{"formula": "wurtzite ZnO", "case": "N_O defect, charge 0, spin 1/2, about Cs symmetry, nucleus: Zn with 3 O at 1.95 to 1.99 Å and 1 N at 1.98 Å, 1.98 Å from the atom with the most spin, mean of 2 alike", "xc": "DD-PBE0 on HSE06 geometries", "remark": "its structure isn't quite that of the measured centre", "quadrupole coupling eQVzz/h of ⁶⁷Zn [MHz]": 5.92, "net spin on the atom (in its Voronoi cell) [electrons]": 0.033}
{"formula": "monoclinic InGaZnO4", "sg": "#10", "case": "Zn_Ga-Zn_Ga, Ga and Zn ordered in rows, charge +1, spin 3/2, about Cs symmetry, nucleus: Zn with 4 O at 1.95 to 2.00 Å, part of the defect, 2.52 Å from the atom with the most spin", "xc": "DD-PBE0 on HSE06 geometries", "quadrupole coupling eQVzz/h of ⁶⁷Zn [MHz]": 4.93, "net spin on the atom (in its Voronoi cell) [electrons]": 0.010}